Calculated properties

Q: What does PBEsol give for corundum-type Ta2Mg4O9 (space group P-3c1, #165) (-1.5% biaxial strain in the (0001) plane)?
A: The energy relative to the unstrained cell is 5.691 meV/atom and the mean in-plane stress, positive in tension is -5.505 GPa.

Task: estimate the PET-OMAD-S (machine-learned potential) result for the titanium oxide Ti4O5 (space group I4/m, #87) (+3% uniaxial strain along [001], other dimensions held).
Answer: energy relative to the unstrained cell 12.12 meV/atom and uniaxial stress, positive in tension 12.47 GPa

Task: estimate the r2SCAN result for Au5AgSb (space group P4/mmm) (-4.5% biaxial strain in the (100) plane) (remark: doubtful).
Answer: energy relative to the unstrained cell 22.89 meV/atom

Task: estimate the PBEsol result for the niobium vanadium oxide Nb3VO10 (space group P1, #1) (+1.6% biaxial strain in the (001) plane).
Answer: energy relative to the unstrained cell 3.401 meV/atom and mean in-plane stress, positive in tension 3.098 GPa

Task: estimate the MACE-MPA-0 (machine-learned potential) result for Ti4AlN3 (space group P63/mmc) (+3.6% shear strain between [1-100] and [11-20]).
Answer: energy relative to the unstrained cell 6.327 meV/atom and shear stress 4.964 GPa

Q: What does SevenNet-0 (machine-learned potential) give for the lanthanum lutetium oxide LaLuO3 (space group Pnma, #62) (-3.6% biaxial strain in the (100) plane)?
A: The energy relative to the unstrained cell is 27.57 meV/atom and the mean in-plane stress, positive in tension is -8.494 GPa.

Q: What does PBEsol give for rhombohedral perovskite NiLaO3 (-1.2% uniaxial strain along [1-100]) (remark: doubtful: the cells may differ in a second way, such as a distortion that only some of them made, so their differences needn't come from the stated change)?
A: The energy relative to the unstrained cell is -0.260 meV/atom and the uniaxial stress, positive in tension is -0.076 GPa.

Q: What does GFN1-xTB (tight binding) give for the indium bismuth selenide InBi4Se7 (space group P-3m1, #164) (+1% biaxial strain in the (0001) plane)?
A: The energy relative to the unstrained cell is 0.840 meV/atom and the mean in-plane stress, positive in tension is 0.662 GPa.

Q: What does r2SCAN give for kesterite-type SnZnCu2S4 (-1.2% uniaxial strain along [110])?
A: The energy relative to the unstrained cell is 0.869 meV/atom and the uniaxial stress, positive in tension is -1.074 GPa.

Q: What does MACE-MPA-0 (machine-learned potential) give for Mo5Cr (space group C2/m) (+1% uniaxial strain along [010], other dimensions held)?
A: The energy relative to the unstrained cell is 2.263 meV/atom and the uniaxial stress, positive in tension is 4.751 GPa.

Task: estimate the PET-MAD-S 1.6 (machine-learned potential) result for ordered Y3Sc0.5In0.5N4 (space group P2/m, #10) (-0.5% biaxial strain in the (100) plane).
Answer: energy relative to the unstrained cell 0.709 meV/atom and mean in-plane stress, positive in tension -1.640 GPa

Q: What does PET-MAD-S 1.6 (machine-learned potential) give for TiPt2Al (space group P4/mmm) (-3% biaxial strain in the (001) plane, other dimensions held)?
A: The energy relative to the unstrained cell is 36.88 meV/atom and the mean in-plane stress, positive in tension is -14.42 GPa.

Task: estimate the PBEsol result for Rh2O3(II)-type In2O3 (+2.4% shear strain between [001] and [010]).
Answer: energy relative to the unstrained cell 1.323 meV/atom and shear stress 1.416 GPa

Q: What does EAM (force field) give for FeCo9Pt2 (space group P3m1) (+1% biaxial strain in the (11-20) plane)?
A: The energy relative to the unstrained cell is 1.767 meV/atom and the mean in-plane stress, positive in tension is 2.493 GPa.

Q: What does r2SCAN give for CdAgCuGeSe2Te2 (space group P1, #1) (+1% uniaxial strain along [010])?
A: The energy relative to the unstrained cell is 0.258 meV/atom and the uniaxial stress, positive in tension is 0.318 GPa.

Task: estimate the PET-OMat-S (machine-learned potential) result for PtCo3 intermetallic (space group Pm-3m, #221) (-0.8% biaxial strain in the (110) plane).
Answer: energy relative to the unstrained cell 2.231 meV/atom and mean in-plane stress, positive in tension -4.289 GPa